Calculations on orthorhombic CdCa₂Te₂S in Immm with DFT-r2SCAN yield a volume of 28.4 Å³ per atom.
With MACE-MPA-0 (machine-learned potential), we obtain for monoclinic ordered Cd₂Sn₀.₅Ge₀.₅O₄ in C2/m (ε_biax = +1% in the (010) plane) an energy relative to the unstrained cell of 1.645 meV/atom and a mean in-plane stress, positive in tension of 1.897 GPa.
Calculations on hexagonal Zn₃Ni₂PtZr₃ in P6̄2m with DFT-HSE06 yield a calculated band gap of 0.00 eV.
Calculations on rhombohedral AgNS₃ in R3m with DFT-r2SCAN yield a density of 3.626 g/cm³, a mean distance to the nearest neighbour of 1.895 Å and a mean distance from Ag to its 16 nearest neighbours of 3.432 Å.
With PET-MAD-S 1.6+D3(BJ) (machine-learned potential), we obtain for trigonal BaSbBiO₆ in P312 a shear modulus (Hill average) of 36.32 GPa, a Young's modulus (Hill average) of 95.76 GPa, an elastic constant C11 of 188.0 GPa, an elastic constant C12 of 97.66 GPa, an elastic constant C13 of 48.29 GPa and an elastic constant C33 of 96.46 GPa.
With PET-MAD-S 1.6+D3(BJ) (machine-learned potential), we obtain for Ga2SSe2 in Imm2 a bulk modulus of 37 GPa.
With r2SCAN+D3(BJ), we obtain for rhombohedral ordered ScSi₀.₅Ge₀.₅Se₃ in R3 (ε_biax = -3% in the (0001) plane) an energy relative to the unstrained cell of 17.77 meV/atom and a mean in-plane stress, positive in tension of -4.043 GPa.
With PET-OMAD-S (machine-learned potential), we obtain for trigonal Al₃In₃P₂Sb₄ in P3m1 (at 6 GPa) a lowest optical phonon at the zone centre (negative if imaginary) of 21.28 cm⁻¹.
Calculations on SrGdAu2Ga2 in P-3m1 with DFT-HSE06 yield a volume of 23.4 Å³ per atom.
With DFT-PBEsol, we obtain for orthorhombic Be₃CdS₃Se in Pmm2 a volume of 17.2 Å³ per atom.
With DFT-HSE06, we obtain for tetragonal In₃NaP₂Se₂ in P4̄m2 a calculated band gap of 1.58 eV.
Calculations on Sn2SSe in Pmn21 with r2SCAN+rVV10 yield a highest zone-centre vibration of the computed cell of 265.4 cm⁻¹.